Computed values

| Compound | Space group | Method | Result |
|---|---|---|---|
| Ca2Cu6Ge5 | #139 | r2SCAN | C_abs/V of a small sphere in water (400–700 nm) 25 μm²/μm³; C_abs/V of a small sphere in water (700–1350 nm) 5.3 μm²/μm³ |
| CaMgNiF6 | P-31c | r²SCAN+U | effective DOS N_v (T = 300 K) 3.9e+21 cm^-3; splitting between the top valence band and the next same-spin band 0.00 eV; splitting between the highest spin-up and highest spin-down valence states 0.15 eV |
| Ba2Zr6BCl17 | #87 | r²SCAN+rVV10 | occupied Cl 3p band centre relative to the VBM -4.40 eV |
| HgFePuO6 | #163 | r²SCAN+U | V_zz(Fe) 2.21 ×10²¹ V/m²; asymmetry parameter η of the Fe EFG tensor 0.00; V_zz(O) -5.75 ×10²¹ V/m²; asymmetry parameter η of the O EFG tensor 0.57; absolute value of eQV_zz/h at the oxygen nucleus 3.56 MHz; frequency of the uppermost O NQR line 1.01 MHz |